Calculated properties

| compound | space group | system | method | remark | result | observed |
|---|---|---|---|---|---|---|
| tetragonal Sc4AuGa3 | P4/mmm | neutral antisite gold on the gallium sublattice (site 1 of 2), 32-atom cell | GGA-PBEsol | - | density of states within about 0.4 eV of the Fermi level 0.692 states/eV per atom | - |
| beta1-Cu3Al | Fm-3m | Ge substituting for Al, 1 in 8 | r2SCAN+SOC | doubtful | substitution energy 1.01 eV | - |
| monoclinic La3Au3Al4Ga2 | Cm | - | r2SCAN meta-GGA | - | density of states within about 0.4 eV of the Fermi level 0.477 states/eV per atom; energy of mixing from LaAuGa2 and LaAuAl2 in the R-3m structure -0.027 meV/atom | - |
| monoclinic IrAsTe | P2_1/c | - | r2SCAN meta-GGA | - | lattice constant a 6.434 Å; lattice constant b 6.203 Å; lattice constant c 6.415 Å; density 10.57 g/cm³; mean distance to the nearest neighbour 2.526 Å; β of the conventional cell 104.4 ° | IrAsTe (pyrite-type derivative): density = 11.19 g/cm³ (298 K, X-ray density) |
| rhombohedral Nb6C3N | R3 | - | HSE06 hybrid DFT | - | density of states within about 0.4 eV of the Fermi level 0.364 states/eV per atom | - |
| cubic CrFeSi | F-43m | (1 1 0) slab, 5.6 Å film | GGA-PBEsol | - | largest spin moment on one atom 1.664 μB | - |
| orthorhombic VIr5 | Cmmm | (1 0 0) slab, 5.7 Å film | HSE12+SOC | - | density of states within about 0.2 eV of the Fermi level 0.623 states/eV per atom | - |
| YCu2Zn3 | P6/mmm | - | optB88-vdW | - | density of states within about 0.4 eV of the Fermi level 0.452 states/eV per atom | - |
| Pb3ZnSSe3 | Amm2 | - | GAM | doubtful: it relaxed to a cell whose proportions differ from the given one's by over 8% | mean electron effective mass 0.38 m_e | - |
| tetragonal Ba2TaS2Se2 | I4/mmm | (0 0 1) slab, 16.1 Å film | r2SCAN meta-GGA | - | surface energy 0.28 J/m2 | - |
| tetragonal Ti6TaMoCu4 | I4/mmm | - | vdW-DF3-opt2 | - | formation energy -0.06 eV/atom | - |
| AuSnAs | C2 | (100) surface, 16.7 Å film | optB88-vdW | - | work function 5.03 eV | - |
| tetragonal LaScTiIr2 | I-4m2 | - | r2SCAN meta-GGA | - | lattice constant a 4.292 Å; lattice constant c 11.39 Å; density 9.752 g/cm³; mean distance to the nearest neighbour 2.761 Å; shortest distance between two atoms 2.622 Å | - |
| tetragonal CeCoSb2 | P4/nmm | (1 0 0) slab, 6.5 Å film | GGA-PBEsol | - | work function 3.72 eV | - |
| beta-Nb2C | P-31m | - | r2SCAN+SOC | - | density of states within about 0.2 eV of the Fermi level 0.416 states/eV per atom | - |
| triclinic Nb4Pt5Ge5 | P1 | neutral germanium vacancy defect (4-fold site), 28-atom cell, from the pure elements | r2SCAN+rVV10 | - | formation energy 4.37 eV | - |